Calculated properties

Formula & Symmetry & Case & Theory & Remark & Result \\
\hline
the Si vacancy on Ni/Si-terminated fluorite NiSi2(331) & - & ideal cut, lowest-energy termination & r2SCAN + transition-state theory with r2SCAN vibrations & this method missed its lab check on pure metals' adatoms; this ideal face wouldn't be stable in equilibrium & log₁₀(D∥ / cm² s⁻¹) of the defect at 300 °C, parallel to [1̄10] -10.4 \\
Al adatom on the Al-terminated (100) surface of CsCl-type OsAl & - & ideal bulk truncation, energetically most favorable termination & PBEsol + transition-state theory with r2SCAN vibrations & the same calculation in r2SCAN missed its lab check on pure metals' adatoms & log10 of the defect diffusion coefficient in cm²/s at 300 °C -7.3; log10 of the surface diffusion coefficient for mass transport times layer thickness, δD_s in cm³/s, at 100 °C for the stoichiometric crystal -34.2; log10 of the surface diffusion coefficient for mass transport times layer thickness, δD_s in cm³/s, at 300 °C for the stoichiometric crystal -25.3; log10 of the surface diffusion coefficient for mass transport times layer thickness, δD_s in cm³/s, at 400 °C for the stoichiometric crystal -22.8 \\
the Ca adatom on Ca-terminated CrB-type CaSi(010) & - & ideal cut, lowest-energy termination & PBEsol + transition-state theory with r2SCAN vibrations & the same calculation in r2SCAN missed its lab check on pure metals' adatoms & lg D_defect (D in cm²/s, 300 °C, ⊥ [001]) -7.8; log10 of the mass-transfer surface diffusivity δs·Ds in cm^3/s across [001] at 100 °C, stoichiometric composition -40.8; log10 of the mass-transfer surface diffusivity δs·Ds in cm^3/s across [001] at 300 °C, stoichiometric composition -29.8; log10 of the mass-transfer surface diffusivity δs·Ds in cm^3/s across [001] at 400 °C, stoichiometric composition -26.7 \\
TiSi & Pnma & Ti vacancy & RPBE + transition-state theory with r2SCAN vibrations & the same calculation in r2SCAN missed its lab check on diffusion in compounds & log10 Dd ∥ c (defect diffusivity in cm²/s, T = 300 °C) -29.4 \\
pentatitanium trisilicide & P6₃/mcm, no. 193 & silicon self-interstitial (Siᵢ) & RPBE + transition-state theory with r2SCAN vibrations & the same calculation in r2SCAN missed its lab check on diffusion in compounds; uses lower magnetic states in which it wasn't relaxed & log10 Dd ∥ c (defect diffusivity in cm²/s, T = 300 °C) -21.0 \\
Al5 W1 & P6₃22, no. 182 & vacancy on the aluminum sublattice (V_Al) & r2SCAN + transition-state theory with r2SCAN vibrations & this method missed its lab check on diffusion in compounds & log₁₀(Dd / cm² s⁻¹) of the defect itself at 300 °C, perpendicular to the c axis -7.7 \\
NiAl & Pm-3m & interstitial Al & RPBE + transition-state theory with r2SCAN vibrations & the same calculation in r2SCAN missed its lab check on diffusion in compounds; its lowest form is Al on Ni's site plus Ni interstitial; a lower path may exist & log10 of the defect diffusion coefficient in cm²/s at 300 °C -4.6 \\
AuAl & P21/m & interstitial Al, cell with β = 92° & r2SCAN + transition-state theory with r2SCAN vibrations & this method missed its lab check on diffusion in compounds; the barrier is too low for transition-state theory; a lower path may exist & log10 of the defect diffusion coefficient along the b axis in cm²/s at 300 °C -4.4 \\
Al vacancy on Al-terminated D513 Cu2Al3(0001) & - & most stable rearrangement of the surface atoms found with 1×1 periodicity & RPBE + transition-state theory with r2SCAN vibrations & the same calculation in r2SCAN missed its lab check on pure metals' adatoms; this form of the face wouldn't be stable in equilibrium & log10 of the defect diffusion coefficient in cm²/s at 300 °C -6.2; log10 of the surface diffusion coefficient for mass transport times layer thickness, δD_s in cm³/s, at 100 °C for the stoichiometric crystal -27.5; log10 of the surface diffusion coefficient for mass transport times layer thickness, δD_s in cm³/s, at 300 °C for the stoichiometric crystal -20.9; log10 of the surface diffusion coefficient for mass transport times layer thickness, δD_s in cm³/s, at 400 °C for the stoichiometric crystal -19.1 \\
Si adatom on the Si-terminated (011) surface of MnP-type IrSi & - & ideal bulk truncation, energetically most favorable termination & RPBE + transition-state theory with r2SCAN vibrations & the same calculation in r2SCAN missed its lab check on pure metals' adatoms; the perfect crystal would probably distort at 0 K; the crystal distorts easily, so it may depend on the cell & log₁₀(D∥ / cm² s⁻¹) of the defect at 300 °C, parallel to [100] -13.7 \\
zirconium disilicide & Cmcm, no. 63 & substitutional Si on the Zr sublattice paired with a single Zr vacancy & r2SCAN + transition-state theory with r2SCAN vibrations & this method missed its lab check on diffusion in compounds; a lower path may exist & log10 of the defect diffusion coefficient along the b axis in cm²/s at 300 °C -42.0 \\
Ti-site vacancy at the TiSi₂(111) surface (C54, Si-terminated) & - & ideal cut, with a the shortest axis and c the longest & RPBE + transition-state theory with r2SCAN vibrations & the same calculation in r2SCAN missed its lab check on pure metals' adatoms; a lower path may exist; another, rearranged cut of this plane is lower & log₁₀(D∥ / cm² s⁻¹) of the defect at 300 °C, parallel to [1̄10] -22.6; decimal logarithm of the thickness-weighted surface mass diffusivity δD in cm³/s at 100 °C, [1̄10] direction, in the stoichiometric crystal -55.1; decimal logarithm of the thickness-weighted surface mass diffusivity δD in cm³/s at 300 °C, [1̄10] direction, in the stoichiometric crystal -38.2; decimal logarithm of the thickness-weighted surface mass diffusivity δD in cm³/s at 400 °C, [1̄10] direction, in the stoichiometric crystal -33.5 \\
the Al vacancy on fcc Al(210) & - & ideal cut & r2SCAN + transition-state theory with r2SCAN vibrations & this method missed its lab check on pure metals' adatoms; this ideal face wouldn't be stable in equilibrium & log₁₀(D∥ / cm² s⁻¹) of the defect at 300 °C, parallel to [001] -6.8 \\
vacancy left by removing one Lu atom from the Lu/Si-terminated (001) surface of CrB-type LuSi & - & unreconstructed surface & PBEsol + transition-state theory with r2SCAN vibrations & the same calculation in r2SCAN missed its lab check on pure metals' adatoms; this ideal face wouldn't be stable in equilibrium & log₁₀(D∥ / cm² s⁻¹) of the defect at 300 °C, parallel to [100] -16.7; decimal logarithm of the thickness-weighted surface mass diffusivity δD in cm³/s at 100 °C, [100] direction, in the stoichiometric crystal -46.8; decimal logarithm of the thickness-weighted surface mass diffusivity δD in cm³/s at 300 °C, [100] direction, in the stoichiometric crystal -33.9; decimal logarithm of the thickness-weighted surface mass diffusivity δD in cm³/s at 400 °C, [100] direction, in the stoichiometric crystal -30.3 \\
molybdenum & Im3̄m, no. 229 & vacancy (V_Mo) & RPBE + transition-state theory with r2SCAN vibrations & the same calculation in r2SCAN missed its lab check on diffusion in compounds, but not in pure metals & log10 of the defect diffusion coefficient in cm²/s at 300 °C -12.2 \\
rhodium silicide & Pnma, no. 62 & vacancy on the silicon sublattice (V_Si) & RPBE + transition-state theory with r2SCAN vibrations & the same calculation in r2SCAN missed its lab check on diffusion in compounds & log10 of the defect diffusion coefficient along the b axis in cm²/s at 300 °C -9.6 \\